Simulation summary

low quartz (SiO₂), lithium in an interstitial position (Liᵢ), charge +1, C2 symmetry, local vibrational mode: the only one, mostly of atoms other than the defect's Li, in a phonon gap by r2SCAN (remark: its lab check passed, but had no case like this) -> mode frequency (harmonic) 987 cm^-1